DFT results

r²SCAN+rVV10 run on Ba4Sb2Te (space group I-42d, tetragonal), neutral Te vacancy finished: total magnetic moment difference (cell with one vacancy minus perfect cell) = 0.00 μB
r²SCAN+U run on Mn4HgY2Te4O24 (space group P1, triclinic) finished: V/N = 12.4 Å^3/atom
HSE06 run on TaBiSr2O6 (space group P21/c, monoclinic) finished: calculated energy gap = 3.51 eV
r²SCAN+rVV10 run on CdRbBrCl2 (space group P4/mbm, tetragonal), (221) face finished: surface formation energy = 0.36 J m⁻²
G₀W₀@r²SCAN run on Al2S3 (space group R3m, rhombohedral) finished: calculated min. direct gap (G0W0, incl. SOC) = 3.92 eV, calculated E_g,dir − E_g (G0W0+SOC) = 0.51 eV
r²SCANh run on MgS (space group P4/m) finished: calculated energy gap = 2.50 eV
r²SCAN run on Mo2VSi6 (space group Immm, orthorhombic), (310) face finished: surface formation energy = 2.22 J m⁻²
r²SCAN run on ordered Hf0.5Ti0.5Ga2 (space group I-4m2, tetragonal), (118) face finished: surface formation energy = 1.35 J m⁻²
r²SCAN run on ZnInAlO4 (space group Cmcm) finished: B_0 = 176 GPa
a fit to the RPA's screening (on r²SCAN's bands) run on MgS2O7 (space group P1) finished: inverse screening length = 1.39 Å⁻¹
an optimally tuned hybrid with spin-orbit coupling run on AlGaIn2As4 (space group I-4, tetragonal) finished: calculated energy gap = 1.13 eV
r²SCAN run on GaTaAs (space group C2/m, monoclinic) finished: magnetic moment = 0.00 μ_B/atom
r²SCAN run on WTa2CsS6 (space group P63/mcm, hexagonal) finished: shear modulus = 23 GPa, Young modulus = 59 GPa
HSE06 with spin-orbit coupling run on Ag2Hg4Cd2In2TeS9 (space group C2) finished: SOC-included electronic gap at the HSE06 level = 0.94 eV
r²SCAN run on W2NbB3 (space group Cmcm, orthorhombic) finished: ΔE_f = -0.55 eV atom⁻¹
HSE06 run on SnTi2Sr4O10 (space group Cmce, orthorhombic) finished: calculated minimum direct band gap = 3.53 eV, calculated band gap with SOC = 3.53 eV, ρ = 5.48 g/cc, signed distance to the hull of all other phases (positive above) = 6 meV per atom
HSE06 run on AlAg2BO4 (space group I-4, tetragonal) finished: calculated energy gap = 2.48 eV
r²SCAN+rVV10 run on Sn2Lu2BaSe (space group Pmmn, orthorhombic), (001) face finished: surface formation energy = 0.43 J m⁻²
r²SCAN run on WMgLaKO6 (space group Pc, monoclinic) finished: V/N = 12.4 Å^3/atom
r²SCAN+rVV10 run on Ge2SiO6 (space group C2/m, monoclinic) finished: energy of the next band above the CBM at the same k-point, relative to the CBM = 2.20 eV, minimum energy spacing between the highest and second-highest valence bands near the band edge = 0.11 eV, m_h* along the lightest direction = 1.34 m_0, maximum eigenvalue of the hole effective-mass tensor = 22.49 m_0, magnitude of the exchange splitting of the valence band edge = 0.00 eV, VB1–VB2 splitting at the VBM = 0.38 eV
r²SCAN run on AlCoO3 (space group P21/c, monoclinic) finished: shear modulus = 166 GPa, Young modulus = 413 GPa
r²SCAN run on AlNiLiBr6 (space group R3, rhombohedral) finished: V/N = 25.7 Å^3/atom
r²SCAN run on SnAlMgNa3O6 (space group C2, monoclinic) finished: magnetic moment = 0.00 μ_B/atom
HSE06+D3 run on BaCu2Te2 (space group Pnma) finished: magnetic moment = 0.00 μ_B/atom